With r2SCAN+rVV10, we obtain for a single Ne atom on a pristine freestanding hexagonal SiO2 bilayer (at the penetration transition state) a widening of the opening (mean in-plane move of the nearest O atoms away from the guest) of 0.02 Å and a widening of the opening (mean in-plane move of the nearest Si atoms away from the guest) of 0.01 Å.